| compound | case | method | electron affinity [eV] | expt. |
|---|---|---|---|---|
| (110) cubic gallium nitride surface | 11.3 Å thick film | BLYP | 4.15 | GaN (P63mc): electron affinity 4.1 eV (n-type) |